Crystal; Space group; Case; Theory; Remark; Result
surface step Zr(C₂H₅)Cl₃* + H* → ZrCl₃* + C₂H₆* on the Al-terminated (110) surface of D0_23 ZrAl₃; -; -; harmonic transition-state theory on r2SCAN+rVV10//rev-vdW-DF2; "the same calculation in rev-vdW-DF2 missed its lab check on barriers; the saddle is only one stage's, and another may be higher; DFT didn't follow the whole path"; "log10(k_f/s⁻¹) at 200 °C, per site at unit coverages 4.5; log10(k_f/s⁻¹) at 300 °C, per site at unit coverages 6.1; log10(k_f/s⁻¹) at 400 °C, per site at unit coverages 7.2; log10 of the site-normalized backward rate constant in s⁻¹ at unit coverages, 300 °C 7.5"
interstitial hydrogen close to the interface between Al₂O₃ and Al₀.₂₅Ga₀.₇₅N(0001); -; 2.1 Å into amorphous Al₂O₃ from interface 2, N face (000-1) of Al₀.₂₅Ga₀.₇₅N against Al₂O₃, bonded to 1 O at charge +1 and to 2 Al at charge -1; HSE; one site in one model; "spin-only total magnetic moment of the supercell, charge state 0 1 μB; net atomic charge on the H atom from IAO population analysis, charge state 0 0.05 e; highest Hirshfeld atomic spin density, on H, q = 0 0.49 μB"
B1-phase AlN with B occupying 8.33% and Gd occupying 8.33% of cation sites; -; zero pressure, one Al₄₀B₄Gd₄N₄₈ SQS; r2SCAN+rVV10; "the same calculation in HSE06 missed its lab check; 4f levels left out"; calculated band gap (counting any defect levels) 3.16 eV
amorphous 4:1:1 indium-gallium-zinc oxide; -; "In atom (neighbours O at 2.03, 2.08, 2.08 and 2.08 Å; nearest metal Zn at 3.02 Å; 2.51 Å from the defect) at an O vacancy with one H 4.0 Å away (charge 0; as H on metal; the missing O was bonded to 3 In and 1 Ga; the metals nearest to the vacant site are In at 1.8 Å, In at 1.9 Å, In at 2.5 Å, In at 3.3 Å and In at 3.4 Å)"; HSE06 on r2SCAN geometries; "a learned potential made the glass; it may ionize in a larger cell; this form is never the stable one in HSE06"; "N_s↑ − N_s↓ in the atom's PAW sphere 0.002 electrons; spin-up minus spin-down p occupancy of the atom's PAW sphere -0.001 electrons; d-orbital spin population in the atom's PAW sphere 0.000 electrons"
bcc Ta Σ5 (310)[001] symmetrical tilt grain boundary with Si impurity; -; one segregated atom for every 1.04 nm² of boundary; GGA-PBEsol; "only its sign in r2SCAN was checked against measurements; the cut leaves faces that lie above the crystal's plain ones"; solute-induced change in the work of separation per solute atom in the Rice-Wang model, lowest-energy site on either fracture surface (negative = embrittling) -0.55 eV
(3OH + H₂O)/GaN(0001) with one adsorbate on each top-layer Ga; -; "In atom (in C2H6In; bonded to 2 C, and to 2 O of the surface) of the adsorbed product of the step O-H* + InMe3 → O-InMe2* + CH4, 0.95 nm⁻² coverage"; r2SCAN ΔSCF on r2SCAN+rVV10 geometries; "not checked against measurements; the slab has an unscreened polarization field; the surface is metastable, as it has a lower form; the product may have lower forms"; "In 3d5/2 chemical shift with respect to In bonded to 3 C in trimethylindium (TMI) vapor -0.91 eV; initial-state component of the In 3d5/2 CLS relative to In bonded to 3 C in gaseous TMIn 0.20 eV; ΔE_FS, final-state In 3d5/2 shift relative to In with 3 C neighbours in free In(CH3)3 -1.11 eV"
near-interface N_O in an a-HfO₂/a-In₂O₃ stack; -; d_int = 5.5 Å (in a-In₂O₃, from interface #1); r²SCAN; "one site in one model; one charge is only metastable; includes a wider rearrangement of the stack; an unsure charge correction; the same calculation in HSE06 missed its lab check"; (+5/+4) charge transition level above the VBM of amorphous In₂O₃ 2.71 eV
bare (-111) surface of monoclinic HfO₂; -; "N atom (in C4H12HfN2; bonded to 2 C and Hf) of the adsorbed product of the step Hf(NMe2)3* → Hf(NMe2)2* + NMe2* (earlier: Hf(NMe2)4 dissociates at its bond to NMe2), 0.76 nm⁻² coverage"; PBEsol ΔSCF on r2SCAN+rVV10 geometries; "its lab check passed, but had no case like this; the product may have lower forms"; N 1s binding energy (referenced to the vacuum level of the adsorbate-free surface, calibrated to one measured line) 402.96 eV
aqueous Ga-Sb scission with H₃PO₄ as the etching species (GaCl₂(H₂O)-SbH₂ cluster for GaSb); -; 3 additional explicit waters, etchant concentration 1 mol/L, via initial coordination of the entering group to the metal; B3LYP-D4/C-PCM; "this method missed its lab check; the metal has fewer neighbors than in many solids, so may react far more easily than its film; the metal may hold too few waters; ωB97M-V's barriers on metals are below measured ones"; Gibbs free energy increase at 25 °C between the two points that define the ωB97M-V barrier 78.9 kJ/mol
amorphous 1:2:1 indium-gallium-zinc oxide; -; "O atom (neighbours Zn at 1.87 Å (which has 4 O), Ga at 1.90 Å (3 O), In at 2.04 Å (5 O); 3.27 Å from the defect) at an O vacancy (charge 0; the missing O was bonded to 2 Ga and 1 Zn; nearest metals Zn at 1.6 Å, Ga at 1.7 Å, Ga at 2.3 Å, Ga at 2.8 Å and Zn at 3.7 Å)"; r2SCAN with half a core hole; "such values missed their lab check; a learned potential made the glass"; "change in oxygen K-edge X-ray absorption onset energy from that of the same atom without the defect -0.40 eV; ΔE_centroid (O K-edge XAS, relative to the same atom without the defect) 0.07 eV"
[Cd(C₂H₇NO)(OH)(H₂O)₄]⁺ cation in water; -; "octahedral, singlet, ligand bound by 1 amine N, protonated at alcohol O; ligand, in any protonation state: ethanolamine"; ωB97M-V/SMD//B3LYP-D4 with no outer waters; -; "Cd partial atomic charge (IAO) 1.55 e; intrinsic atomic orbital charge on the ethanolamine ligand 0.04 e; sum of IAO atomic charges over the OH ligand -0.73 e; IAO charge per coordinated H2O (avg.) 0.03 e; partial charge on the most positive H atom from intrinsic atomic orbital analysis 0.428 e"
cubic ScAl; Pm-3m, no. 221; -; r²SCAN; not checked against measurements; bulk ballistic G/A along [011] (T = 300 K) 0.387 ×10¹⁵ S/m²
H-covered ZrN(100) at a coverage of 14.3 H atoms/nm², starting from the clean surface; -; 0.84 nm² surface cell; r2SCAN+rVV10; "a rebuilt layer, which a real surface needn't reach; from a provisional projection"; "average ICOHP of the H-Zr bonds for added H coordinated to 2 Zr -2.09 eV; mean BO(H–Zr) by ICOBI, added H bonded to 2 Zr 0.39"
an O vacancy near the interface of HfO2/SiO2 on Si(110); -; 0.4 Å into the amorphous SiO2 from interface 3, the second interface of SiO2 with HfO2, total charge 0, reaction: Si-Si + H2 → Si-H + H-Si; r2SCAN + harmonic transition-state theory; "one path at one site in one model; the reactants have a lower arrangement; only H's modes are counted; no tunnelling; not checked against measurements"; "forward kinetic isotope effect, k_H/k_D, at 125 °C 2.7; forward kinetic isotope effect, k_H/k_D, at 400 °C 2.3"
cubic InAl₃As₄; P-43m, no. 215; Ta incorporated on the In sublattice, ordered alloy; r²SCAN; the spin is unsure; "number of unpaired electrons in the +2 charge state 0.0; number of unpaired electrons in the +1 charge state 1; number of unpaired electrons in the 0 charge state 2; local magnetic moment on the Ta atom in charge state +1, within its PAW sphere 0.67 μB; local magnetic moment on the Ta atom in charge state 0, within its PAW sphere 1.23 μB"
bare (111)-oriented copper surface; -; "C atom (in C11H10Co2O5; bonded to 2 C and 2 Co) of the adsorbed product of the step CCTBA → CO* + C11H10Co2O5* (CCTBA dissociates at its Co-C bond), 1.14 nm⁻² coverage"; r2SCAN+rVV10; the product may have lower forms; "C-C bond length (min) 1.33 Å; upper end of the C–C bond-length range 1.51 Å; d_min(C–Co) 1.93 Å; C-Co bond length (max) 2.16 Å; z coordinate relative to the highest non-hydrogen atom of the slab without adsorbate 3.6 Å"
reaction AlH(CH3)2* → Al(CH3)2* + H* on Al-terminated γ-TiAl(110) precovered with 17.5 F per nm²; -; surface cell area 1.37 nm²; r2SCAN+rVV10//rev-vdW-DF2; "the same calculation in rev-vdW-DF2 missed its lab check on clean surfaces' barriers; the layer has a lower arrangement that the search missed; the barrier may be too high, as the path starts above the reactants' lowest state; the surface itself rearranges; the layer rearranges into a higher form than its reference, and a lower one may exist; the search may have missed a lower arrangement of the layer; may include a further rebuilding of the surface; any barrier to entering the layer is left out; the slab's lower magnetic state isn't used"; saddle-point energy with respect to the gaseous reactant -0.15 eV
acetylacetone (enol) adsorbed on bare 4H-SiC(11-20); -; coverage 0.93 per nm², reacted: split into C5H7O2 (on C and Si) and H (on C), 1 O-H bond opened and 1 C-C bond formed; HSE06-D3//r2SCAN+rVV10; "the same calculation in r2SCAN+rVV10 missed its lab check; other products may be lower"; energy of reactive adsorption from the gas phase, negative for exothermic adsorption -5.47 eV
the reaction CH3OH* → CH3O* + H* on Mo(321) precovered with 2.4 (Cp) per nm²; -; 1.67 nm² cell; RPBE//rev-vdW-DF2; the layer has a lower arrangement that the search missed; E_a of the reverse step, with the products adsorbed apart as the reference 1.90 eV
SiHCl₃ adsorbed on bare hexagonal La₂O₃(0001); -; coverage 0.83 per nm², reacted: split into SiHCl2 (on La and O) and Cl (on La), 1 Si-Cl bond opened; HSE06-D3//r2SCAN+rVV10; "not checked against measurements; other products may be lower"; energy of reactive adsorption from the gas phase, negative for exothermic adsorption -2.96 eV
Co(CH₂CHCH₂)(CO)₃* ⟶ Co(CO)₃* + CH₂CHCH₂* on Co/Si-terminated CoSi(100) with a N(CH₃)₂ areal density of 2.6 per nm²; -; surface cell area 1.56 nm²; rev-vdW-DF2; "this method missed its lab check on clean surfaces' barriers; the path may rise further; only an estimate, as no saddle converged; further bonds break past the saddle"; saddle-point energy with respect to the gaseous reactant -1.01 eV
rock salt Zn0.67Mg0.33O with Hf on 4.17% of the cation sites and compensating vacancies on 4.17% of the cation sites; -; stress-free, one quasi-random Zn28Mg16Hf2O48 cell; r2SCAN+rVV10; not checked against measurements; a-axis lattice parameter 4.252 Å
short-circuited TiN(111)/ZrO₂(001)/TiN(111) capacitor with a polar Pca2_1 film and Ti-terminated electrodes; -; 8 cation planes thick, rock-salt TiN strained to fit the film, abrupt single-domain model, polarization counted from cubic fluorite, with 1/2 H added for each outermost cation at its top interface, polarized away from the top interface; RPBE on r2SCAN+rVV10 geometries; "not checked against measurements; includes any change in the interface's reconstruction"; ΔE relative to the stoichiometric interface, H₂ reference at 0 K, uncorrected -0.44 eV per H added
In2O3 (Ia-3) with As on 3.12% of the In sites (9.5×10²⁰ cm⁻³); -; periodic array of neutral dopants, site beside 6 O, at the undoped r2SCAN lattice, site symmetry 1, no spin-orbit coupling; LAK on r2SCAN geometries; "not checked against measurements; another form is close in energy, and other methods may prefer it"; "shift on doping of the fourth-lowest level into which the valence band edge splits 0.068 eV; spectral weight of the fourth-lowest level into which the valence band edge splits 56 %"
dissociation of adsorbed SiH₂Cl₂ into adsorbed SiHCl₂ and H on the F-covered, Si-terminated NbSi₂(10-12) surface (16.3 F nm⁻²); -; surface cell area 1.53 nm²; rev-vdW-DF2; "this method missed its lab check on clean surfaces' barriers; the surface itself rearranges; the layer rearranges into a higher form than its reference, and a lower one may exist; an adsorbed state may be short-lived; the layer has a lower arrangement that the search missed; counts from the reactant's rearranged layer; may include a further rebuilding of the surface; no saddle, and the path may rise further"; proposed-path E_max relative to infinitely separated product adsorbates 0.13 eV
reaction HI* → H* + I* on Ir(111) precovered with 1.9 (Cp) per nm²; -; surface cell area 1.61 nm²; harmonic transition-state theory on rev-vdW-DF2; "this method missed its lab check on clean surfaces' barriers; the layer has a lower arrangement that the search missed; counts from the reactant's rearranged layer; the top may be too high, as its layer is in a higher form than the reactant's; any barrier to entering the layer is left out; the saddle is mainly another motion than the bond's breaking"; log10(s_r) at 300 °C, with s_r the reactive sticking coefficient without blocking by the layer -0.2
Si₀.₅Ge₀.₅(100) with every Si–Ge dimer saturated by OH (on Si) and H (on Ge), adjacent dimers in a row oppositely oriented; -; "C atom (in C2H5; bonded to 3 H and C) of reacted AlEt3 (split into C4H11AlO (with OH from the slab, with no bond to the surface) and C2H5 (on Si)), 0.82 nm⁻² coverage"; r2SCAN ΔSCF on r2SCAN+rVV10 geometries; "not checked against measurements; one random arrangement of the alloy; other products may be lower"; "C 1s XPS chemical shift vs. C bonded to 3 H and one C in gaseous triethylaluminium -1.21 eV; initial-state component of the C 1s core-level binding energy shift, referenced to C bonded to 3 H and C in isolated gas-phase AlEt3 0.44 eV; final-state (screening) contribution to the C 1s binding-energy shift relative to C bonded to 3 H and C in gaseous AlEt3 -1.65 eV"
BaZrO₃ (perovskite, 8 f.u.) with 1 Sc-for-Zr and 1 Nb-for-Zr substitutions; -; most favorable arrangement found, cell and ions relaxed, space group C2/m, referred to pseudo-cubic axes a ≤ b ≤ c; r2SCAN+rVV10; "this method missed its lab check; its symmetry isn't settled"; "soft-mode frequency along the a axis 99 cm^-1; wavenumber of the soft transverse optical phonon polarised along b 99 cm^-1; c-axis soft-mode frequency 115 cm^-1; soft-mode fraction of the ionic dielectric tensor component ε_ion,aa 0.26; relative weight of the soft mode in the phonon part of the permittivity (E ∥ b) 0.26; ratio of the soft-mode dielectric strength to the ionic permittivity along c 0.47"
intermediate of the gas-phase protolysis Ir(hfac)(CO)2 + HI → IrI(CO)2 + Hhfac; -; "singlet, whose only reacting bonds are the old Ir-O and the new Ir-I; Hhfac: hexafluoroacetylacetone (enol), hfac: hexafluoroacetylacetonate"; r2SCAN-D4//ωB97X-D3(BJ); not checked against measurements; H(298 K) − ΣH(free reactants, 298 K) -74.0 kJ/mol
N on O's site in amorphous In-Zn oxide (In:Zn = 1:2); -; at an O site originally bonded to Zn at 2.00 Å, In at 2.08 Å, Zn at 2.09 Å, In at 2.09 Å; r²SCAN; "a learned potential made the glass; not checked against measurements, and a related check on crystals missed; a single hole may be bound too weakly; one site in one model; may include the glass's own relaxation; includes a lasting rearrangement of the glass; a lower form of another sort isn't counted"; correlation energy U including structural relaxation -0.56 eV
amorphous 3:2:1 indium-gallium-zinc oxide; -; O atom (bonded to 2 In, 1 Ga and 1 Zn at 1.90 to 2.31 Å), pristine, quenched model 8; LAK on r2SCAN geometries; "such values missed their lab check; a learned potential made the glass; the sign means little, as η is near 1"; ¹⁷O QCC (C_Q) -1.86 MHz
transition state of the gas-phase protolysis Mo(N(CH3)2)4 + N2H4 → Mo(N(CH3)2)3(NH2NH) + HN(CH3)2; -; S = 0 pathway; ωB97X-D3(BJ); -; "modulus of the imaginary frequency ω‡ 1216 cm^-1; Hirshfeld partial charge summed over the first reactant's atoms 0.11 e"